DFT results

slab model of the orthorhombic Pca21 Hf0.5Zr0.5O2 (101) surface (free-standing, 8 cation layers), polarization along the c axis, alternating Hf/Zr layers, coverage of 3 HF per 37 Å² on each surface
functional: one-shot HSE06 on r²SCAN+rVV10 orbitals and geometries
remark: not checked against measurements; it may have no barrier to the lower form; sensitive to the arrangement of H; only metastable; the k-mesh can miss a band edge
electron affinity (from the bulk band edge, polarization's positive face): 1.02 eV
electron affinity (from the bulk band edge, polarization's negative face): 3.50 eV

I41/amd TiO2 (anatase) as a freestanding (101) slab 6 cation layers thick, 2×1 supercell, non-passivated, 2 In_Ti and 1 V_O in each 39 Å² cell, dopants placed in the outermost cation layer
functional: one-shot HSE06 on r²SCAN+rVV10 orbitals and geometries
remark: not checked against measurements; one-shot gaps come out too wide in this compound; the k-mesh can miss a band edge
electron affinity (face near the dopants): 3.64 eV
electron affinity (far face): 4.24 eV
calculated band gap (counting any surface states): 4.2 eV